Simulation summary

[DFT (r2SCAN)] CsKPdH2 (space group I4mm, No. 107): E_f = -0.29 eV atom⁻¹
[N12] RuFeP4 (space group P2/m) (remark: doubtful: it includes the strain energy of another functional's geometry): E_f = -0.65 eV atom⁻¹
[optPBE-vdW] CaNi2P4 (010) surface (space group Fddd, No. 70), 9.2 Å thick film: WF = 4.20 eV
[AK13] ordered Ga0.5Al2.5N2P (space group Cm, No. 8), Si replacing P (SiP) (site 2 of 2), on 1 of 8 sublattice sites: largest local spin magnetic moment μ_spin = 0.225 μB
[DFT-PBEsol] Cd6SSe5 (10-10) surface (space group P31m, No. 157), 19.2 Å thick film: surface energy γ = 0.31 J/m2
[hybrid DFT (HSE06)] Rb2MgZn2Se4 (space group C2/m, No. 12), Ca replacing Mg (CaMg), on 1 of 4 sublattice sites: a-axis length = 15.90 Å, lattice constant b = 4.073 Å, lattice parameter c = 7.997 Å, mean dopant-site bond length (CN = 10) = 3.181 Å, relative change in volume per atom = 1.650 %
[hybrid DFT (HSE06)] Pt2AgTe3 (0001) surface (space group P-3m1, No. 164), 10.3 Å thick film (remark: doubtful): EA = 4.63 eV
[DFT (r2SCAN)] Co2NiCu (11-20) surface (space group R3m, No. 160), 6.2 Å thick film: WF = 4.46 eV
[r2SCAN+SOC] Zr2TaS6, neutral S vacancy defect (VS) (next to 2 Ta and 1 Zr) in a sheet, supercell of 27 atoms (remark: doubtful): DOS near E_F (about ±0.4 eV) = 0.330 states/eV per atom
[SCAN+rVV10] MgMnCr4Se8 (space group I-4m2, No. 119), Co replacing Cr (CoCr), on 1 of 8 sublattice sites: total spin moment m_s of the cell = 31 μB, largest local spin magnetic moment μ_spin = 4.337 μB
[DFT (r2SCAN)] Nb6MoCr (100) surface (space group I4/mmm, No. 139), 9.0 Å thick film: theoretical electronic band gap = 0.00 eV
[DFT (r2SCAN)] WSe2, sheet: EA = 3.68 eV
[HISS] Sr2Ag2NiO2Se2 (100) surface (space group I4/mmm, No. 139), 5.9 Å thick film (remark: doubtful): theoretical electronic band gap = 0.71 eV
[DFT-PBEsol] Ru2Ni3Si5 (space group Cmmm, No. 65): K_0 = 224 GPa
[AM05] Fe4CoSi, (101) surface slab, ca. 11 Å thick, in the ordered crystal's own setting, outermost Fe sites occupied by Os: WF = 4.71 eV
[SevenNet-l3i5 (machine-learned potential)] SrCuF4 (space group I4/mcm, No. 140), Cl replacing F (ClF), on 1 of 16 sublattice sites: substitution energy = 2.31 eV